r²SCAN on r²SCAN+rVV10 geometries run on low-cristobalite SiO₂ (101) facet terminated by single silanols at 4.9/nm², surface O atom (bonded to Si, and to Zr of the adsorbate; 0.3 Å below the adsorbate-free surface's top heavy atom) beside the adsorbed product of the step O-Zr(NEtMe)3* + NH3 → O-Zr(NH2)(NEtMe)2* + HNEtMe (earlier: Zr(NEtMe)4 binds at O-H and loses NEtMe as HNEtMe), surface concentration Γ = 0.61 nm⁻² (remark: the product may have lower forms) finished: O Bader charge (ground state) = -1.50 e, Bader charge of O with the core hole (hole charge included) = -0.85 e